First-principles data

Q: What does PBEsol ΔSCF on r2SCAN+rVV10 geometries give for a C atom (bonded to H, 2 C and Hf) of intact adsorbed HfCp(NMe2)3 on bare (0001) face of beta-Si3N4 (adsorbate coverage of 0.67 per nm²) (remark: not checked against measurements; the surface is metastable, as it has a lower form; partly dissociated, with a bond stretched by over 18%; at best metastable, as a reacted form is lower; less sure, as electrons probably drifted into a level that the hole pulls down)?
A: The C 1s BE shift from gas-phase CpHf(NMe2)3 (reference atom: C bonded to H, 2 C and Hf) is -0.12 eV.

Q: What does optB86b-vdW on r2SCAN geometries give for an indium atom occupying a silicon lattice site (InSi) in RuSi in Pm-3m, cubic (remark: not checked against measurements)?
A: The In impurity formation energy, referenced to bulk In and bulk Si is 1.98 eV.

Q: What does PBE0-D3(BJ)/SMD//B3LYP-D4 give for the breaking of the silicon-silicon bond in Si(SiH3)(OH)2-SiH3 (a molecular model of silicon) by the F⁻ ion in water (extra explicit waters: 4, etchant: 1 M, mechanism: associative) (remark: this method missed its lab check; in ωB97M-V/SMD it lies below a neighboring minimum, so is no barrier from that side)?
A: The Gibbs energy ΔG of transition state 3 (hydrogen transfer step) with respect to infinitely separated reactants at 25 °C is 18.6 kJ mol⁻¹.

Q: What does HSE06 on r2SCAN geometries give for the C vacancy at the Si core of the basal 90° Shockley partial in SiC in P63mc, hexagonal (4H polytype, Burgers vector 1/3⟨1-100⟩, line along ⟨11-20⟩, glide plane (0001), core structure: glide set, with the single-period reconstruction, one defect per 12.3 Å of line) (remark: the same calculation in r2SCAN missed its lab check in Si; may include the metastable core's own relaxation)?
A: The binding energy to the dislocation (positive = attractive) at a Fermi level 0.76 eV above the VBM is 1.67 eV and the binding energy to the dislocation (positive = attractive) at a Fermi level 2.61 eV above the VBM is 3.18 eV.

Task: estimate the transition-state theory with Eckart tunneling on ωB97M-V//ωB97X-D3(BJ) result for the gas-phase oxidative addition Pt(CH3)2(COD) + PH3 → PtH(CH3)2(PH2)(COD) (cod: 1,5-cyclooctadiene) (remark: this method missed its lab check on rates; may be far slower at low pressure).
Answer: log10 of the bimolecular rate constant in cm³/(molecule·s) at 100 °C (high-pressure limit) -27.6, log10 of the bimolecular rate constant in cm³/(molecule·s) at 200 °C (high-pressure limit) -24.8, log10 of the bimolecular rate constant in cm³/(molecule·s) at 300 °C (high-pressure limit) -23.0 and log10 of the bimolecular rate constant in cm³/(molecule·s) at 400 °C (high-pressure limit) -21.6

Q: What does DFT-r2SCAN give for an O atom (bonded to 3 In and 1 Ga; 3.24 Å from the defect) at interstitial H (charge +1; as a hydroxyl; nearest metals In at 2.5 Å, In at 2.5 Å, In at 2.7 Å, Ga at 2.7 Å and Ga at 2.7 Å) in amorphous In-Ga oxide (In:Ga = 1:2) (remark: not checked against measurements; a learned potential made the glass; without the cell's charged background, about 0.2 eV higher per unit of positive charge; with the core hole its sign may differ)?
A: The initial-state ΔBE(O 1s) vs. the O mean in the defect-free film is 0.39 eV and the initial-state O 1s core-level binding energy shift relative to the same atom in the defect-free structure is 0.09 eV.

Task: estimate the r2SCAN+rVV10 result for the band of the Si-O stretch of OH bonded to Si (mixed with the bend of OH bonded to Si; motion of the slab's own bonds; the higher in wavenumber of 2 such; one mode per cell) at the reacting site after the step H2O(g) → OH* + H* (at the two atoms of one dimer (bare Si and bare Ge)) on Si(001)-(2×1) slab with the remaining surface sites passivated by hydrogen (cell area 2.4 nm²) (remark: not checked against measurements; the product may have lower forms).
Answer: IR intensity per cell with the field normal to the surface 0.4 km/mol

Task: estimate the DFT-PBEsol result for randomly distributed substitutional I on Mo sites in Mo in Im-3m, cubic (c = 3.0/100 per lattice site).
Answer: typical spacing from one iodine atom to the closest other iodine atom 5.30 Å, typical shortest I–Mo distance for each I atom 2.73 Å and typical spacing from one molybdenum atom to the closest other molybdenum atom 2.67 Å

Task: estimate the LAK on r2SCAN geometries result for a Zn atom (bonded to 4 O; to 5 O without the defect; 3.89 Å from the defect) at an O vacancy (charge +2; the missing O was bonded to 1 Ga and 3 Zn; nearest metals Ga at 2.1 Å, Zn at 2.3 Å, Zn at 2.4 Å, Zn at 2.5 Å and Zn at 3.2 Å) in amorphous gallium zinc oxide with an atomic Ga:Zn ratio of 1:2 (remark: such values missed their lab check; a learned potential made the glass).
Answer: C_Q(⁶⁷Zn) -21.3 MHz

Q: What does rev-vdW-DF2 on r2SCAN+rVV10 geometries give for one Xe atom on free-standing graphene with a 16-atom hole (four rings, fused as in pyrene) whose 10 rim atoms are replaced by O (remark: r2SCAN+rVV10 missed its lab check on the few such cases measured)?
A: The physisorption energy (negative if bound) is -0.141 eV.

Q: What does r2SCAN+rVV10 give for SiMe3(NMe2) adsorbed on bare diamond(100), with symmetric dimers (2×1) (adsorbed without dissociation, 0.99/nm²) (remark: a lower magnetic state wasn't used; at best metastable, as a reacted form is lower in r2SCAN+rVV10)?
A: The shortest non-bonded adsorbate H to surface C distance is 2.72 Å.

Task: estimate the harmonic transition-state theory on rev-vdW-DF2 result for SiH3CH3* decomposition to SiH2CH3* + H* over Co/Si-terminated CoSi(100) with 13.7 atoms/nm² of predeposited silicon (surface cell area 1.17 nm²) (remark: this method missed its lab check on clean surfaces' barriers).
Answer: log₁₀ of the forward rate constant kf (s⁻¹) at 200 °C 5.7, log₁₀ of the forward rate constant kf (s⁻¹) at 300 °C 6.7, log₁₀ of the forward rate constant kf (s⁻¹) at 400 °C 7.4, lg(k_rev/s⁻¹) at 300 °C, site-normalised, unit coverages -0.9 and log10 of the probability of reaction per surface impingement from the gas at 300 °C -5.2

Task: estimate the ωB97M-V//ωB97X-D3(BJ) result for gaseous SiMe3(hfac) (name: (hexafluoroacetylacetonato)trimethylsilane).
Answer: cation total energy change from the neutral's equilibrium geometry to its own (a weakly bound complex of fragments) -1.53 eV and ΔE for anion relaxation from the neutral equilibrium structure -0.56 eV

Q: What does RPBE//rev-vdW-DF2 give for the reaction Ir(MeCp)(chd)* → Ir(cyclo[C(CH2)CHCHCHCH])(chd)* + H* on Ir(211) precovered with 5.5 H per nm² (1.82 nm² cell, chd: 1,3-cyclohexadiene) (remark: an adsorbate's ring lies on the surface, and has nearly left its metal)?
A: The activation energy from the adsorbed reactant is 0.76 eV.

Q: What does r2SCAN+rVV10 give for the RuO2/o-Hf0.5Zr0.5O2/RuO2 stack in short circuit ((001)-oriented Pca2_1 film, O-terminated (100) electrodes) (8 cation planes thick, ordered alloy, rutile RuO2 strained to fit the film, abrupt single-domain model, polarization counted from cubic fluorite, with 1/2 O added for each outermost cation at its top interface, polarized toward the top interface, at the interface that the polarization points toward) (remark: not checked against measurements; the film reconstructed here)?
A: The areal density of contacts between hafnium in the film and ruthenium in the electrode is 6.3 per nm², the shortest distance from a film hafnium atom to an electrode ruthenium atom is 3.07 Å and the average length of interfacial contacts between Hf atoms of the film and Ru atoms of the electrode is 3.33 Å.

Q: What does binary-encounter-Bethe (BEB) theory on Hartree-Fock orbitals with an ωB97M-V threshold give for gaseous ZnMe(OMe) (name: methoxo(methyl)zinc) (remark: this method missed its lab check)?
A: The maximum total ionisation cross section by electron impact is 10.2 Å².

Task: estimate the RPBE on rescaled rev-vdW-DF2 geometries result for interstitial O in the Rh(111) subsurface (8 O* per cell, areal density 14.2 nm⁻², weakest-binding one moved to its minimum-energy site in the first 2.15 Å under the surface, other O* staying adsorbed) (remark: the same calculation in rev-vdW-DF2 missed its lab check on pure metals).
Answer: energy referenced to oxygen adsorbed on the surface 1.39 eV

Q: What does ωB97M-V//ωB97X-D3(BJ) give for the reaction WOF4(g) + Si2Cl6(g) → WO(SiCl3)F3(g) + SiCl3F(g) (remark: not checked against measurements)?
A: The ΔH‡(298 K) relative to separated reactants on the singlet surface is 158.0 kJ mol⁻¹.

Q: What does r2SCAN-D4/SMD//B3LYP-D4 give for the combined attack of HF and H3O⁺ on a Si(GeH3)3-GeH3 cluster representing SiGe with Si–Ge bond rupture in aqueous medium (3 additional explicit water molecules, 1 M preassociated etchant, direct pathway without adduct formation) (remark: this method missed its lab check; ωB97M-V's barriers for Ge and SiGe are far above those from measured etch rates)?
A: The ΔG‡ at 25 °C (maximum rise in G from the reactants or any prior minimum) is 150.8 kJ mol⁻¹ and the log₁₀(k_TST/s⁻¹) per bond (25 °C, [preassociated etchant] = 1 M) is -13.6.

Task: estimate the r2SCAN on r2SCAN+rVV10 geometries result for a surface Ge atom (bonded to 3 Ge, and to W of the adsorbate; 0.4 Å below the adsorbate-free surface's top heavy atom; one of 2 alike) beside the adsorbed product of the step WF5* → WF4* + F* (earlier: WF6 dissociates at its bond to F) on bare Ge(100), with buckled dimers (p(2×2)) (coverage 0.78 per nm²) (remark: the product may have lower forms).
Answer: Bader effective charge of germanium in the ground state -0.01 e

Task: estimate the optB88-vdW//rev-vdW-DF2 result for SiH3SiH2SiH2 adsorbed on Si-terminated CoSi2(111) precovered with 2.7 Me-amd per nm² (1.49 nm² cell, Me-amd: N,N'-dimethylacetamidinate) (remark: the same calculation in rev-vdW-DF2 missed its lab check on clean surfaces; a pose with a barely broken bond is lower; an adsorbed state may be short-lived; the layer has a lower arrangement that the search missed; the clean surface was searched harder than the layer; the clean surface's cell may differ in width).
Answer: adsorption energy relative to that on the clean surface (positive = destabilized) -0.03 eV

Q: What does DFT-r2SCAN give for the (110) surface of SrF2 in Fm-3m (fluorite-type structure, 16.4 Å slab, relaxed in the 1×1 cell, cut between atomic planes 2.05 Å apart, with Sr and F outermost on both sides, for the F atom 2.05 Å below the outermost atom)?
A: The outward displacement from the ideal bulk position is -0.01 Å, the in-plane displacement from the bulk position is 0.00 Å, the QTAIM atomic charge is -0.85 e and the d_min(F-Sr) is 2.403 Å.

Q: What does r2SCAN+rVV10 give for La-substituted m-phase ZrO2 (P21/c) with a La cation fraction of 6.25% and a compensating O-vacancy fraction of 1.56% (on a (001) polar-phase template at -2% epitaxial strain, in its own energetically favored orientation, one Zr30La2O63 quasirandom configuration) (remark: not checked against measurements)?
A: The relative energy (polar Pca2_1 film = 0) is -1.7 meV per formula unit.

Q: What does RPBE on r2SCAN geometries give for the tin interstitial (Sn_i) in MoN in Pnma, orthorhombic (remark: not checked against measurements; the perfect host can distort, which makes this less sure; it pushes an atom of Mo off its site)?
A: The E_sol(Sn) vs. bulk Sn is 10.55 eV.